First-principles data

Task: estimate the DD-RSH-CAM result for Ta on Ge's site in diamond-cubic Ge (Fd-3m) (remark: a further charge may be stable; this method missed its lab check).
Answer: maximum stable charge state, q$_{max}$ 0.00 e

Q: What does HSE give for the $\mathrm{Au_{i}}$ defect in cubic BN (remark: a lower state may be missing; a further charge may be stable; the guest may have taken a host atom's site; this method missed its lab check)?
A: The maximum stable charge state, q$_{max}$ is 2 e and the lowest stable defect charge state is -1 e.

Task: estimate the DD-RSH-CAM result for the $\mathrm{Sr_{Zn}}$ defect in S$_{3}$SeZn$_{4}$ (P$\bar{4}$3m, cubic) (atomically ordered alloy) (remark: a charge may not be stable; a further charge may be stable).
Answer: maximum stable charge state, q$_{max}$ 2 e and lowest stable defect charge state 0.00 e

Task: estimate the r²SCAN with HSE06 band edges result for the $\mathrm{Bi_{Ti}}$ defect in rhombohedral BaO$_{3}$Ti (R3m, rhombohedral) (remark: this method missed its lab check).
Answer: maximum stable charge state, q$_{max}$ 1 e and lowest stable defect charge state -1 e

Q: What does HSE give for the $\mathrm{Li_{Al}}$ defect in Al$_{3}$As$_{4}$In (P$\bar{4}$3m, cubic) (atomically ordered alloy) (remark: a further charge may be stable)?
A: The maximum stable charge state, q$_{max}$ is 0.00 e and the lowest stable defect charge state is -2 e.

Q: What does DD-RSH-CAM give for the $\mathrm{As_{O}}$ defect in HfO$_{4}$Zr (P$\bar{1}$, triclinic) (ordered alloy, 2i site coordinated by 1 Hf, 2 Zr and 1 O, mean distance 2.20 Å) (remark: a further charge may be stable; this method missed its lab check)?
A: The maximum stable charge state, q$_{max}$ is 7 e.

Q: What does r²SCAN with HSE06 band edges give for Fe on Zn's site in MgZn7Se8 (F-43m) (an ordered alloy, on the 24g site with 4 Se neighbours at a mean 2.46 Å) (remark: this method missed its lab check)?
A: The maximum stable charge state, q$_{max}$ is 1 e and the lowest stable defect charge state is 0.00 e.

Q: What does DD-RSH-CAM give for Au on In's site in InAlP2 (P-4m2)?
A: The maximum stable charge state, q$_{max}$ is 1 e and the lowest stable defect charge state is -2 e.

Task: estimate the DD-RSH-CAM result for the $\mathrm{W_{Al}}$ defect in AlGa$_{3}$P$_{4}$ (P$\bar{4}$3m, cubic) (atomically ordered alloy).
Answer: maximum stable charge state, q$_{max}$ 1 e and lowest stable defect charge state -1 e

Task: estimate the HSE result for the $\mathrm{Pd_{i}}$ defect in α-CaF$_{2}$ (remark: a lower state may be missing; a further charge may be stable; the carriers may be the host's own; a charge may not be stable; this method missed its lab check).
Answer: maximum stable charge state, q$_{max}$ 3 e

Q: What does r²SCAN with HSE06 band edges give for the $\mathrm{Ge_{Se}}$ defect in zinc-blende SeZn (remark: a further charge may be stable; a charge may not be stable)?
A: The maximum stable charge state, q$_{max}$ is 4 e.

Q: What does r²SCAN with HSE06 band edges give for the $\mathrm{F_{P}}$ defect in Al$_{3}$GaP$_{4}$ (P$\bar{4}$3m, cubic) (atomically ordered alloy) (remark: a further charge may be stable)?
A: The maximum stable charge state, q$_{max}$ is 2 e and the lowest stable defect charge state is 0.00 e.

Q: What does r²SCAN+rVV10 with HSE06 band edges give for the $\mathrm{Er_{As}}$ defect in alpha-As$_{2}$Se$_{3}$ (occupying 4e with 3 Se neighbours at an average 2.42 Å) (remark: a lower state may be missing; a further charge may be stable)?
A: The maximum stable charge state, q$_{max}$ is 2 e and the lowest stable defect charge state is 0.00 e.

Q: What does HSE give for Li on Ga's site in GaAl7N8 (Cm) (an ordered alloy) (remark: a charge may not be stable; a further charge may be stable)?
A: The maximum stable charge state, q$_{max}$ is 3 e.

Task: estimate the DD-RSH-CAM result for F on Sb's site in Al2SbAs (P-4m2) (an ordered alloy) (remark: a charge may not be stable).
Answer: maximum stable charge state, q$_{max}$ 2 e and lowest stable defect charge state 0.00 e

Task: estimate the r²SCAN with HSE06 band edges result for the $\mathrm{Sr_{Al}}$ defect in Al$_{7}$N$_{8}$Sc (Cm, monoclinic) (ordered alloy, Wyckoff position 2a, coordinated by 4 N at an average distance of 1.91 Å) (remark: a further charge may be stable; this method missed its lab check).
Answer: maximum stable charge state, q$_{max}$ 0.00 e and lowest stable defect charge state -1 e